When a Hf–F defect pair (Hf(Si)–F(O)) in alpha-quartz SiO2 (spin magnetic moments of 0 and 1 μB in charge states +1 and 0, respectively, metastable in charge state 0) is calculated with r²SCAN (remark: it has rearranged away from the named sites; one charge is never the lowest (negative U); this method missed its lab check), the transition level ε(+1/0) measured from the VBM is 5.40 eV and the transition level ε(+1/0) measured down from the CBM is 1.21 eV. When a Sc–Sc defect pair (Sc(Hf)–Sc(Hf)) in monoclinic HfO2 (space group P21/c) (most stable geometry for each charge state) is calculated with r²SCAN (remark: the pair may not be bound; its two charges lie on unlike sites or axes; not checked against measurements), the transition level ε(0/-2) measured from the VBM is 0.41 eV, the pressure coefficient of the (0/-2) charge transition level with respect to the valence band edge is 8 meV/GPa and the pressure derivative of the (0/-2) level depth below the conduction-band minimum is -2 meV/GPa. We ran HISS on O-site S (S(O)) in ZrHfO4 (space group Pc) (on the O sublattice with 2 Hf and 1 Zr neighbours, average bond length 2.11 Å, total magnetization 0 μB for q = +4 and 1 μB for q = +3, in a metastable structure at q = +4) (remark: it has rearranged away from the named sites; one charge is never the lowest (negative U); this method missed its lab check) and found that its transition level ε(+4/+3) measured from the VBM is 2.50 eV and its transition level ε(+4/+3) measured down from the CBM is 4.00 eV. When Al-site W (W(Al)) in Al3InP4 (space group P-43m) (chemically ordered alloy) is calculated with DD-RSH-CAM (remark: spin-orbit coupling matters here, and is left out; less sure for a partly filled d or f shell; a charge may not be stable), the transition level ε(+2/+1) measured from the VBM is 0.22 eV and the transition level ε(+2/+1) measured down from the CBM is 2.33 eV.